DFT results

Crystal; Symmetry; System; Method; Result
tetragonal BiMnSi2; P4/nmm, no. 129; -; r2SCAN+rVV10; energy of formation 0.0 eV/atom
orthorhombic BiGaO3; Pcca, no. 54; -; G₀W₀@r2SCAN (with r2SCAN's spin-orbit coupling added); "calculated least direct gap by G0W0 with spin-orbit coupling 3.38 eV; calculated excess of the least direct gap over the band gap by G0W0 with spin-orbit coupling 0.08 eV"
triclinic bismuth zinc titanate; P1, no. 1; -; r2SCAN+D4; energy of formation -1.9 eV/atom
cubic Co6TaTi; Fm-3m, no. 225; (110)-oriented surface, non-spin-polarized; DFT-PBEsol; surface energy 3.3 J/m2